Computed values

compound  method  remark  result
a single Pt adatom on two layers of pseudomorphic Pt on Ir(111)  r2SCAN+rVV10  the added element's arrangement is assumed  nearest-neighbor Pt distance at the lowest-energy site 2.56 Å; perpendicular height over the clean surface's highest atom, in the most favorable site 1.97 Å; Bader charge at the preferred adsorption site -0.01 e; absolute Hirshfeld spin moment of the adatom at its most stable site 0.00 μB; energy of the hcp hollow relative to the fcc hollow 0.153 eV
individual Ru atom on the (100) surface of Pt  r2SCAN+rVV10  -  d_min(adatom–Pt) at the saddle point of the lowest-energy hopping path 2.38 Å; hTS of the easiest hop (zero at the clean surface's outermost atom) 1.83 Å; Bader charge at the saddle point for the most favorable hop 0.53 e; abs(ms) of the adatom from Hirshfeld partitioning, saddle point of the lowest-barrier hop 2.90 μB